{"formula": "MnRh5In4", "sg": "No. 123", "xc": "optB88-vdW", "density of states within about 0.2 eV of the Fermi energy [states/eV per atom]": 0.413, "electron spin polarization in an energy window around EF [%]": 9.89, "largest local magnetic moment (spin contribution) [μB]": 3.805}
{"formula": "Ta5W4", "sg": "I4/mmm", "xc": "PBEsol", "density of states within about 0.2 eV of the Fermi energy [states/eV per atom]": 0.755, "arithmetic mean of the Voigt and Reuss shear moduli [GPa]": 78.79, "VRH-averaged elastic modulus E [GPa]": 214.2, "c11 [GPa]": 374.1, "c12 [GPa]": 195.7, "c13 [GPa]": 189.0}
{"formula": "TiVC", "sg": "I41md", "case": "(110) surface, 4.3 Å film", "xc": "r2SCAN", "density of states within about 0.2 eV of the Fermi energy [states/eV per atom]": 0.618}
{"formula": "TiNbRu2", "sg": "No. 123", "case": "(110)-oriented surface, film thickness 4.3 Å", "xc": "HSE06", "remark": "doubtful", "density of states within about 0.2 eV of the Fermi energy [states/eV per atom]": 0.577}
{"formula": "CaPd2In7", "sg": "I4/mmm", "case": "(100) surface, 9.2 Å film", "xc": "rev-vdW-DF2", "remark": "doubtful", "density of states within about 0.2 eV of the Fermi energy [states/eV per atom]": 0.619}
{"formula": "CuGaAl", "sg": "No. 129", "xc": "optB88-vdW", "density of states within about 0.2 eV of the Fermi energy [states/eV per atom]": 0.286}
{"formula": "Au4Al", "sg": "No. 87", "case": "(100)-oriented surface, film thickness 10.8 Å", "xc": "r²SCAN+SOC", "density of states within about 0.2 eV of the Fermi energy [states/eV per atom]": 0.288}
{"formula": "La2NiGa6", "sg": "No. 225", "xc": "r²SCAN+rVV10", "density of states within about 0.2 eV of the Fermi energy [states/eV per atom]": 0.298}
{"formula": "Ru4RhPt3", "sg": "No. 99", "xc": "HSE06", "density of states within about 0.2 eV of the Fermi energy [states/eV per atom]": 0.836}
{"formula": "V", "sg": "No. 229", "case": "(10-11)-oriented surface, film thickness 10.2 Å", "xc": "PBEsol", "density of states within about 0.2 eV of the Fermi energy [states/eV per atom]": 1.618}
{"formula": "Y2ZrRh3", "sg": "No. 164", "case": "(10-10)-oriented surface, film thickness 4.1 Å", "xc": "MS-B86bl", "density of states within about 0.2 eV of the Fermi energy [states/eV per atom]": 1.000}
{"formula": "HfTe", "sg": "No. 129", "case": "nanosheet, 3 ML", "xc": "HSE06+D3(BJ)", "density of states within about 0.2 eV of the Fermi energy [states/eV per atom]": 0.558}
{"formula": "YScPd4Sn2", "sg": "R-3m", "xc": "OFR2", "density of states within about 0.2 eV of the Fermi energy [states/eV per atom]": 0.491}
{"formula": "Mo6Ag", "sg": "No. 69", "xc": "HSE06", "density of states within about 0.2 eV of the Fermi energy [states/eV per atom]": 0.471}
{"formula": "Sc4RhPd2Ga", "sg": "No. 166", "case": "(10-10)-oriented surface, film thickness 5.3 Å", "xc": "PBEsol", "density of states within about 0.2 eV of the Fermi energy [states/eV per atom]": 0.862}
{"formula": "Co2NiSi3", "sg": "No. 164", "xc": "LDA", "density of states within about 0.2 eV of the Fermi energy [states/eV per atom]": 0.454}
{"formula": "CrRu5Al4", "sg": "No. 123", "xc": "PBEsol", "density of states within about 0.2 eV of the Fermi energy [states/eV per atom]": 0.742, "electron spin polarization in an energy window around EF [%]": 18.29, "largest local magnetic moment (spin contribution) [μB]": 1.127}
{"formula": "Mg3ZrCu4", "sg": "No. 166", "case": "(10-10)-oriented surface, film thickness 5.1 Å", "xc": "LDA", "remark": "doubtful: the cells may differ in a second way, such as a distortion that only some of them made, so their differences needn't come from the stated change", "density of states within about 0.2 eV of the Fermi energy [states/eV per atom]": 0.648}
{"formula": "δ-Pd2Al3", "sg": "No. 164", "case": "(11-20)-oriented surface, film thickness 4.2 Å", "xc": "LDA", "density of states within about 0.2 eV of the Fermi energy [states/eV per atom]": 0.616}
{"formula": "ScIrCoSn", "sg": "F-43m", "case": "(110) surface, 6.7 Å film", "xc": "r²SCAN+rVV10", "density of states within about 0.2 eV of the Fermi energy [states/eV per atom]": 0.486, "electron spin polarization in an energy window around EF [%]": 6.50, "largest local magnetic moment (spin contribution) [μB]": 1.540}
{"formula": "ZrTi2Nb6", "sg": "No. 12", "xc": "AM05", "density of states within about 0.2 eV of the Fermi energy [states/eV per atom]": 1.652}
{"formula": "Fe8Ni", "sg": "No. 139", "case": "(110)-oriented surface, film thickness 11.9 Å", "xc": "r2SCAN", "density of states within about 0.2 eV of the Fermi energy [states/eV per atom]": 0.634, "electron spin polarization in an energy window around EF [%]": -63.86, "largest local magnetic moment (spin contribution) [μB]": 3.065}
{"formula": "Pd2AsTe", "case": "(11-20) film, about 8 Å thick, with S for the outermost Te", "xc": "TM", "remark": "doubtful", "density of states within about 0.2 eV of the Fermi energy [states/eV per atom]": 0.451}
{"formula": "Ca2AlF8", "sg": "No. 12", "case": "(100)-oriented surface, film thickness 4.4 Å", "xc": "mBEEF", "remark": "doubtful: the average over energy may be far from the value at the Fermi level itself, and can even change the other way", "density of states within about 0.2 eV of the Fermi energy [states/eV per atom]": 0.557}